a (111)-oriented PdIn surface (Pm-3m, no. 221) was studied in DFT (LDA), where its work function equals 4.71 eV. a (112)-oriented LaRu<sub>2</sub>ZnP surface (P4/nmm, no. 129) was studied in DFT-r2SCAN, where its work function equals 3.95 eV. a (10-10)-oriented AgSe surface (P6<sub>3</sub>mc, no. 186) was studied in DFT-r2SCAN, where its work function equals 5.44 eV. Within DFT-r2SCAN, a (213)-oriented PdAg<sub>3</sub> surface (I4/mmm, no. 139) is found to have a work function of 4.38 eV. a (110)-oriented LiTiPd<sub>2</sub> surface (Fm-3m, no. 225) was studied in DFT-r2SCAN, where its work function equals 4.08 eV. a (010)-oriented Cs<sub>2</sub>Mn<sub>2</sub>ZnAlAs<sub>4</sub> surface (C222, no. 21) was studied in DFT-r2SCAN, where its work function equals 1.34 eV. Within DFT-r2SCAN, a (10-18)-oriented Sc<sub>3</sub>Hf<sub>2</sub>B<sub>4</sub>N<sub>3</sub> surface (P6<sub>3</sub>/mmc, no. 194) is found to have a work function of 3.74 eV. a (112)-oriented Ta<sub>2</sub>NbW<sub>4</sub>Re<sub>2</sub> surface (I4/mmm, no. 139) was studied in DFT-r2SCAN, where its work function equals 4.51 eV. a (11-20)-oriented Zr<sub>3</sub>Ta<sub>2</sub>Zn<sub>3</sub>C surface (P6<sub>3</sub>/mcm, no. 193) was studied in DFT-PBEsol, where its work function equals 4.29 eV. a (001)-oriented Tm<sub>2</sub>Pt surface (Pnma, no. 62) was studied in DFT-r2SCAN, where its work function equals 2.92 eV. Within DFT-r2SCAN, a (100)-oriented rock-salt thorium mononitride surface (Fm-3m, no. 225) is found to have a work function of 2.23 eV. In experiments on ThN (Fm-3m), the work function is 3.1 eV. The (10-11) surface of Ir2B (P63/mmc) was studied in DFT-r2SCAN, where its work function equals 5.36 eV. The (102) surface of gamma-TiCu (P4/nmm) was studied in DFT-r2SCAN, where its work function equals 4.24 eV. Within DFT-r2SCAN, a (331)-oriented Ti<sub>6</sub>Ru<sub>6</sub>OsAl surface (C2/m, no. 12) is found to have a work function of 3.87 eV. a (310)-oriented AgWO<sub>3</sub> surface (Pm-3m, no. 221) was studied in DFT-r2SCAN, where its work function equals 4.29 eV. The (001) surface of Ti3Os2Cd2 (I4/mmm) was studied in DFT-r2SCAN, where its work function equals 3.55 eV.